- monoclinic HfO2 (space group P21/c), C on O's site, charge -1, spin 1/2, on the O site with 4 Hf at a mean 2.20 Å, about C1 symmetry, nucleus: O with 4 Hf at 2.12 to 2.29 Å, 2.68 Å from the atom with the most spin: r²SCAN on HSE06 geometries (remark: this charge is never the stable one) quadrupole coupling eQVzz/h of ¹⁷O -0.79 MHz, net spin on the atom (in its Voronoi cell) 0.037 electrons
- low quartz (SiO₂), Ga–C complex (Ga_Si–C_O), charge 0, spin 1/2, about C1 symmetry, nucleus: O with 2 Si at 1.61 Å, 2.8 Å from the atom with the most spin: r²SCAN on HSE06 geometries quadrupole coupling eQVzz/h of ¹⁷O -4.18 MHz, net spin on the atom (in its Voronoi cell) 0.015 electrons
- alpha-Al₂O₃, Zn substituting for Al, charge 0, spin 1/2, about C1 symmetry, nucleus: O with 3 Al at 1.85 to 1.94 Å and 1 Zn at 2.11 Å, 2.6 Å from the atom with the most spin: r²SCAN on HSE06 geometries quadrupole coupling eQVzz/h of ¹⁷O 2.47 MHz, net spin on the atom (in its Voronoi cell) 0.088 electrons